Computed values

r2SCAN+rVV10 predicts that an unsupported 8-cation-layer (011) slab cleaved from ferroelectric o-HfO$_{2}$ (Pca21) (polar axis along c, 4 H$_{2}$O adsorbed on each surface and 1 H⁺ transferred from the positive to the negative surface per 37 Å² cell) (remark: not checked against measurements; some molecules are loosely bound and turn easily; sensitive to the arrangement of H; the k-mesh can miss a band edge) has an electron affinity (EA) based on the bulk conduction band edge, on the face with negative polarisation charge of 1.30 eV.
one-shot HSE06 on r2SCAN+rVV10 orbitals and geometries gives a Pbcn ZrO$_{2}$ (011) slab in vacuum (7 cation layers) (Miller indices referred to a 5.0 × 5.6 × 5.2 Å cell, clean surface) (remark: not checked against measurements; the Pbcn crystal isn't quite a minimum; it may have no barrier to the lower form; only metastable; the k-mesh can miss a band edge) an electron affinity measured from the bulk E$_{C}$ to the mean of the two surface vacuum levels of 0.86 eV.
HSE06 on r2SCAN+rVV10 geometries predicts that a free-standing (101) film of 8 cation layers cut from non-polar orthorhombic (Pbcn) Hf0.5Zr0.5O2 (indexed on a 4.9 × 5.7 × 5.2 Å cell, Hf and Zr in alternate planes, bare) (remark: not checked against measurements; it may have no barrier to the lower form; only metastable; the k-mesh can miss a band edge) has an electron affinity χ of the lower-E$_{vac}$ face, referenced to the bulk conduction band minimum of 1.72 eV.